Calculated properties

At the HSE level, Li16Mn7MoTe8O48 (R3) shows a mass per unit volume of 5.19 g/cm3 and a formation energy ΔEcp relative to the most competing phases of 97 meV atom⁻¹.
At the r²SCAN level, a dilute O solute in Ti3AlC2 (P63/mmc) shows a heat of solution of oxygen on the carbon sublattice of -5.78 eV, a ΔH_sol(O on C site) at saturation of -0.26 eV and a volume change per O atom substituting for C of -2.4 Å3.
At the r²SCAN level, Sr24Nb15O64Se (R3m, no. 160) shows a formation energy of -3.1 eV per atom.
At the HSEsol level, Zn7CdSr16P16 (P1, no. 1) shows an average volume per atom of 25 A^3/atom.